* K3VO8 [I-42m], W substituting for V, 1 in 4: r2SCAN lattice constant a 6.724 Å, lattice constant c 7.644 Å, mean distance from the doped site to its 8 nearest neighbours 1.968 Å, change in volume per atom 1.324 %
* RaMnTeO6 [#149], neutral interstitial xenon (Xe_{i}), 27-atom simulation cell: PBEsol net spin moment of the cell 9 μB, largest spin moment on one atom 2.438 μB
* K2AgCoH6 [#164]: PET-OMat-S (machine-learned potential) elastic constant C44 8.69 GPa, Poisson's ratio (Hill average) 0.260, longitudinal speed of sound in a polycrystal 4.112 km/s, transverse speed of sound in a polycrystal 2.342 km/s, elastic Debye temperature 317.9 K
* Zr2Ti3Ge4 [#14], (010)-oriented surface, t_film = 13.8 Å: r²SCAN+D3(BJ)-ATM (remark: doubtful: it includes the strain energy of another functional's geometry) surface energy 2.40 J/m2
* Nb3SiN [#63]: PBEsol+DMFT calculated band gap 0.00 eV
* CuBC4N4 (copper(I) tetracyanoborate) [#215]: B1WC median energy of the optical transitions 9.116 eV
* Mg2CdHgSe4 [#121], gold-on-mercury substitution (Au_{Hg}), on 1 of 4 sublattice sites: HSE06 (remark: doubtful) net spin moment of the cell 1 μB
* Ag2CdSiS2Se2 [#42], (110)-oriented surface, t_film = 14.1 Å: PBEsol+D3 (remark: doubtful: it includes the strain energy of another functional's geometry) surface energy 0.87 J/m2
* Ti6Sn2O [P-3m1], neutral O interstitial, 27-atom cell: r²SCAN+rVV10 density of states within about 0.4 eV of the Fermi level 0.768 states/eV per atom
* Ti8In2C3N3 [#164], tungsten-on-titanium substitution (W_{Ti}) (next to 6 C), W doping level: 12.5%: r²SCAN+SOC density of states within about 0.4 eV of the Fermi level 0.390 states/eV per atom
* stannite Cu2HgSnS4, silicon-on-sulfur substitution (Si_{S}), Si doping level: 6.25%: r2SCAN lattice constant a 5.568 Å, lattice constant c 11.06 Å, change in volume per atom 0.467 %
* YTaAl [#129], (100)-oriented surface, t_film = 10.1 Å: HSE06 work function 3.51 eV
* Ba2CaSeO6 [#225], (110)-oriented surface, t_film = 8.7 Å: HSE06 calculated band gap 3.21 eV
* TiCrC [#160], (11-20)-oriented surface, t_film = 10.3 Å: WC density of states within about 0.2 eV of the Fermi level 0.886 states/eV per atom
* Ti2TaNbAl10Hg2 [#99], middle pair: optB88-vdW density of states within about 0.4 eV of the Fermi level 0.548 states/eV per atom
* SrYCuS3 [P21/m]: r2SCAN volume 22.7 Å³/atom